amorphous mixed oxide of indium, gallium and zinc in the atomic proportions 1:1:2, Zn atom (neighbours O at 1.99, 2.03, 2.03 and 2.05 Å; H at 2.02 Å; nearest metal Zn at 2.87 Å; 2.02 Å from the defect) at an O vacancy holding one H (charge 0; as H on metal; the missing O was bonded to 1 In, 1 Ga and 2 Zn; nearest metals In at 1.6 Å, Zn at 2.3 Å, Zn at 2.4 Å, Ga at 2.4 Å and Ga at 3.5 Å) / HSE06 on r2SCAN geometries (remark: not checked against measurements; a learned potential made the glass; the isotropic part lacks core polarization; this form is never the stable one in HSE06) / isotropic ⁶⁷Zn hyperfine coupling constant: 16.1 MHz / principal ⁶⁷Zn HFCC (smallest in magnitude): 14.2 MHz / ⁶⁷Zn hyperfine tensor eigenvalue of second-largest magnitude: 15.3 MHz / ⁶⁷Zn hyperfine tensor eigenvalue of greatest magnitude: 18.6 MHz